Simulation summary

According to r2SCAN, ordered Mg$_{0.375}$Zn$_{0.625}$O (Pm) (+2% uniaxial strain along [001], other dimensions held) has a mean electron mass of 0.27 electron masses.